DFT results

| Crystal | Symmetry | Functional | Result |
|---|---|---|---|
| SrCu3Ge2 | C2/m | r2SCAN meta-GGA | Bader volume averaged over Sr sites 19.1 Å3; Bader volume averaged over Cu sites 14.3 Å3; Bader volume averaged over Ge sites 22.0 Å3 |
| Cu3O3F | P-1 | r2SCAN meta-GGA | Bader volume averaged over Cu sites 9.6 Å3; Bader volume averaged over O sites 11.2 Å3; Bader volume averaged over F sites 10.9 Å3 |
| Ti4W2C3S3 | C2/c | r2SCAN meta-GGA | Bader volume averaged over Ti sites 8.6 Å3; Bader volume averaged over W sites 12.7 Å3; Bader volume averaged over C sites 11.8 Å3; Bader volume averaged over S sites 18.6 Å3 |
| ScNi3As2 | C2/m | r2SCAN meta-GGA | Bader volume averaged over Sc sites 11.1 Å3; Bader volume averaged over Ni sites 12.2 Å3; Bader volume averaged over As sites 17.9 Å3 |
| Li3Ce2MnS6 | C2/m | r2SCAN meta-GGA | Bader volume averaged over Li sites 3.9 Å3; Bader volume averaged over Ce sites 18.6 Å3; Bader volume averaged over Mn sites 12.1 Å3; Bader volume averaged over S sites 30.6 Å3 |
| Sr2Pt4Zn3Ga | P-4m2 | r2SCAN meta-GGA | Bader volume averaged over Sr sites 17.8 Å3; Bader volume averaged over Pt sites 25.6 Å3; Bader volume averaged over Zn sites 13.9 Å3; Bader volume averaged over Ga sites 15.1 Å3 |
| NaMgAsTe3 | P21/m | r2SCAN+rVV10 | Bader volume averaged over Na sites 10.2 Å3; Bader volume averaged over Mg sites 7.6 Å3; Bader volume averaged over As sites 21.6 Å3; Bader volume averaged over Te sites 46.8 Å3 |
| C11H9Cl2NO6 | P-1 | r2SCAN+rVV10 | Bader volume averaged over C sites 8.6 Å3; Bader volume averaged over H sites 3.5 Å3; Bader volume averaged over O sites 16.4 Å3; Bader volume averaged over N sites 13.6 Å3; Bader volume averaged over Cl sites 26.8 Å3 |
| CaLaNi4In2 | Pmm2 | r2SCAN meta-GGA | Bader volume averaged over Ca sites 13.9 Å3; Bader volume averaged over La sites 22.0 Å3; Bader volume averaged over Ni sites 14.8 Å3; Bader volume averaged over In sites 27.1 Å3 |
| ordered Hg0.4Cd0.4Zn0.2Se | I-4m2 | r2SCAN+rVV10 | Bader volume averaged over Hg sites 26.9 Å3; Bader volume averaged over Cd sites 22.0 Å3; Bader volume averaged over Zn sites 15.2 Å3; Bader volume averaged over Se sites 32.1 Å3 |
| Rb2MnNp2Te6 | C2/m | r2SCAN+rVV10 | Bader volume averaged over Rb sites 30.7 Å3; Bader volume averaged over Mn sites 14.2 Å3; Bader volume averaged over Np sites 22.9 Å3; Bader volume averaged over Te sites 47.3 Å3 |
| BaPtSi4 | C2/m | r2SCAN meta-GGA | Bader volume averaged over Ba sites 23.5 Å3; Bader volume averaged over Pt sites 26.2 Å3; Bader volume averaged over Si sites 17.9 Å3 |
| ordered Ba0.5Ca0.5LaTe2 | P2/m | r2SCAN+rVV10 | Bader volume averaged over Ba sites 27.6 Å3; Bader volume averaged over Ca sites 15.7 Å3; Bader volume averaged over La sites 25.2 Å3; Bader volume averaged over Te sites 47.2 Å3 |
| Y4AlSe2S | P2/m | r2SCAN meta-GGA | Bader volume averaged over Y sites 16.7 Å3; Bader volume averaged over Al sites 34.0 Å3; Bader volume averaged over Se sites 32.1 Å3; Bader volume averaged over S sites 28.8 Å3 |
| La4Bi2O | I4/mmm | r2SCAN+rVV10 | Bader volume averaged over La sites 26.0 Å3; Bader volume averaged over Bi sites 45.1 Å3; Bader volume averaged over O sites 13.5 Å3 |
| Cs3K3SrI8 | R-3m | r2SCAN+rVV10 | Bader volume averaged over Cs sites 41.1 Å3; Bader volume averaged over K sites 23.4 Å3; Bader volume averaged over Sr sites 20.7 Å3; Bader volume averaged over I sites 60.9 Å3 |
| C17H14ClCuN5O2 | P-1 | r2SCAN+rVV10 | Bader volume averaged over Cu sites 10.7 Å3; Bader volume averaged over C sites 9.4 Å3; Bader volume averaged over O sites 16.9 Å3; Bader volume averaged over N sites 16.3 Å3; Bader volume averaged over H sites 5.6 Å3; Bader volume averaged over Cl sites 31.7 Å3 |
| SrYNi2Ge4 | Amm2 | r2SCAN meta-GGA | Bader volume averaged over Sr sites 17.4 Å3; Bader volume averaged over Y sites 16.1 Å3; Bader volume averaged over Ni sites 15.0 Å3; Bader volume averaged over Ge sites 21.3 Å3 |
| Ba7Ir12B12 | R-3m | r2SCAN meta-GGA | Bader volume averaged over Ba sites 27.7 Å3; Bader volume averaged over Ir sites 21.4 Å3; Bader volume averaged over B sites 9.1 Å3 |
| CaPtGa | P63/mmc | r2SCAN meta-GGA | Bader volume averaged over Ca sites 13.4 Å3; Bader volume averaged over Pt sites 31.0 Å3; Bader volume averaged over Ga sites 18.8 Å3 |
| Sc2InS4 | Fd-3m | r2SCAN meta-GGA | Bader volume averaged over Sc sites 10.4 Å3; Bader volume averaged over In sites 21.4 Å3; Bader volume averaged over S sites 29.0 Å3 |
| NiIrCuGa | Pmmm | r2SCAN meta-GGA | Bader volume averaged over Ni sites 11.1 Å3; Bader volume averaged over Ir sites 17.6 Å3; Bader volume averaged over Cu sites 10.5 Å3; Bader volume averaged over Ga sites 10.7 Å3 |
| ThGe2 | Cmmm | r2SCAN meta-GGA | Bader volume averaged over Th sites 23.1 Å3; Bader volume averaged over Ge sites 23.7 Å3 |
| Sc3Co2IrSn3 | P-62m | r2SCAN meta-GGA | Bader volume averaged over Sc sites 11.5 Å3; Bader volume averaged over Co sites 20.4 Å3; Bader volume averaged over Ir sites 22.7 Å3; Bader volume averaged over Sn sites 22.7 Å3 |